First-principles data

crystal; space group; system; theory; result; experimental value
Na2Ta4O11; R-3c; temperature: 300; Boltzmann equation in r2SCAN; "average lattice thermal conductivity at room temperature (r2SCAN) 1.9 W/(m·K); 300 K lattice thermal conductivity (LTC) in the lowest-κ direction from r2SCAN Boltzmann transport calculations 1.56 W/(m·K); κ_ph anisotropy ratio (max/min, 300 K, r2SCAN-BTE) 1.65; mean relative phonon linewidth at room temperature (BTE, r2SCAN) 5.5 %; fractional contribution of intermode tunnelling to κ_ph at room temperature from the phonon Boltzmann equation in r2SCAN 35 %"; -
Ce2N2S; P-3m1; temperature: 300; Boltzmann equation in r2SCAN; average lattice thermal conductivity at room temperature (r2SCAN) 14.5 W/(m·K); -
Li2NiF6; P-31m; temperature: 300; Boltzmann equation in r2SCAN+U; average lattice thermal conductivity at room temperature (r2SCAN) 3.14 W/(m·K); -
lithium niobate-type MgTiO3; -; temperature: 300; Boltzmann equation in r2SCAN; average lattice thermal conductivity at room temperature (r2SCAN) 12.6 W/(m·K); MgTiO3 (R-3): thermal conductivity 6.7 W/(m K) (ceramic, 298 K, 1.7% porosity)
ScAlO3; R3m; temperature: 300; Boltzmann equation in r2SCAN; average lattice thermal conductivity at room temperature (r2SCAN) 21.2 W/(m·K); -